DFT results

When an O atom (neighbours Zn at 1.95 Å (which has 4 O), Zn at 1.96 Å (4 O), In at 2.10 Å (3 O), In at 2.51 Å (5 O); 2.86 Å from the defect) at an O vacancy (charge 0; the missing O was bonded to 1 In and 2 Zn; nearest metals In at 1.2 Å, Zn at 1.8 Å, Zn at 1.8 Å, In at 3.4 Å and Zn at 3.5 Å) in amorphous In-Zn oxide (In:Zn = 1:1) (1 eV broadening, energy scale calibrated to ZnO's measured peak) is calculated with r2SCAN with a full core hole (remark: not checked against measurements; a learned potential made the glass), the O K-edge XANES peak height (absolute cross section, peak 1 of 5) is 1.05 Mb, the cross section at the 2nd of 5 maxima in the O K-edge NEXAFS is 0.77 Mb, the oxygen K-edge X-ray absorption cross section at peak 3 of 5 is 0.75 Mb, the O K-edge NEXAFS peak height (absolute cross section, 4th of 5 peaks) is 0.45 Mb and the O K-edge NEXAFS peak height (absolute cross section, 5th of 5 peaks) is 0.44 Mb.

We ran optB88-vdW//rev-vdW-DF2 on the reaction Ir(C2H4)2(acac)* → Ir(C2H4)2* + acac* on Ir(111) precovered with 5.0 C2H5 per nm² (1.61 nm² cell, acac: acetylacetonate) (remark: the same calculation in rev-vdW-DF2 missed its lab check on clean surfaces' barriers; the barrier may be too high, as the path starts above the reactants' lowest state; DFT didn't follow the whole path) and found that its forward barrier Ea,fwd, referenced to the adsorbed reactant is 2.98 eV and its transition-state energy relative to the gas-phase reactant is 1.93 eV.

We ran HISS on a Ga vacancy near the interface of pseudomorphic Al0.5Ga0.5N on GaN(0001) (4.2 Å into the GaN from interface 2, the N face, (000-1), of GaN against Al0.5Ga0.5N, at a site bonded to 4 N, Fermi level at the VBM of GaN, against α-Ga) (remark: one site in one model; a broken-symmetry spin state; a hybrid's energy for a metal is a doubtful reference; not checked against measurements) and found that its defect formation energy in charge state +1 is 6.71 eV.

We ran LDA on polar orthorhombic (Pca21) ZrO2 with Lu on 6.25% of the cation sites and compensating vacancies on 1.56% of the O sites ((111) film at +2% biaxial strain, one quasi-random Zr30Lu2O63 cell, uniform polarization reversal with oxygen crossing the cation planes, through Pbcm) (remark: not checked against measurements) and found that its polarisation switching barrier is 154.7 meV per formula unit, its energy of the switched state relative to the initial state, with the dopant sites unchanged is -3.5 meV per formula unit and its Psp (half the switching charge along c) is 69.8 μC cm⁻².

We ran optB88-vdW//rev-vdW-DF2 on the surface reaction AlCl3* → AlCl2* + Cl* on NiAl (110), Al/Ni-terminated, carrying 3.7 Cp per nm² beforehand (1.64 nm² surface supercell) (remark: the same calculation in rev-vdW-DF2 missed its lab check on clean surfaces' barriers; the saddle has no imaginary mode on a rigid slab; it binds differently on the clean surface; the clean surface's cell may differ in width) and found that its ETS(covered) − ETS(clean), both relative to the gas phase is 1.33 eV.

When random substitution of silicon by indium in titanium disilicide (TiSi2) (space group No. 70) (concentration 4% on the silicon sublattice, 2.9 per 100 sites overall) is calculated with PBEsol, the calculated density is 4.37 g/cm3 and the relative volume difference from the pristine crystal with the same number of sites (uncertain by 0.5 percentage points or more) is 2.5 %.

We ran HSE06 on a silicon-for-sulfur substitution (Si(S)) in Zn4SeS3 (space group No. 215) (ordered compound, μi set to the pure elements) (remark: not checked against measurements) and found that its defect formation energy at mid-gap is 4.77 eV, its ground-state defect charge for EF − EV = Eg/2 is 0.00 e, its defect formation energy of the +4 charge state for EF at the valence band edge is 2.01 eV, its defect formation energy of the +2 charge state for EF at the valence band edge is 3.20 eV, its defect formation energy of the 0 charge state for EF at the valence band edge is 4.77 eV and its defect formation energy of the -1 charge state for EF at the valence band edge is 6.52 eV.

We ran HISS on the vacancy-hafnium pair (V(N)–Hf(Al)) in aluminium nitride (AlN) (spin magnetic moments of 0 and 1 μB in charge states +2 and +1, respectively) (remark: the pair isn't bound at some charges; such values missed their lab check) and found that its Franck–Condon energy EFC in final charge state +2, from the ground-state geometry of initial charge state +1 is 0.78 eV, its Huang-Rhys parameter for charge state +2, from the relaxed geometry of charge state +1 is 15, its effective harmonic phonon energy of the q = +2 potential energy curve in the +2/+1 configuration coordinate diagram is 44 meV, its Franck–Condon energy EFC in final charge state +1, from the ground-state geometry of initial charge state +2 is 0.79 eV, its Huang-Rhys parameter for charge state +1, from the relaxed geometry of charge state +2 is 15 and its effective harmonic phonon energy of the q = +1 potential energy curve in the +2/+1 configuration coordinate diagram is 46 meV.